Computed values

With transition-state theory on optB88-vdW//r2SCAN+rVV10 (no better than guessing on published processes), we obtain for the initial uptake of tricarbonyl(trimethylenemethane)ruthenium after the inhibitor 3-hexyne (100 Pa; a full layer wherever it stays) on bare Ru(0001) versus β-Si3N4(0001) with 6.0 OH and 6.0 NH per nm² (precursor at 10 Pa) (remark: r2SCAN+rVV10 missed its lab check on sticking probabilities; first steps on ideal surfaces, not a film's selectivity; the limits are for a further step that takes 1 s or no time; the slab has a lower form; this approach missed its lab check on selectivity; uptake on Ru(0001) is rough; uptake on hydroxylated Si3N4 may be too low) a lower limit of log10 of the uptake rate on Ru(0001) over that on hydroxylated Si3N4 (250 °C) of -7.5, a lower limit of log10 of the uptake rate on Ru(0001) over that on hydroxylated Si3N4 (350 °C) of -6.4, a upper limit of log10 of the uptake rate on Ru(0001) over that on hydroxylated Si3N4 (250 °C) of -6.3 and a upper limit of log10 of the uptake rate on Ru(0001) over that on hydroxylated Si3N4 (350 °C) of -4.3.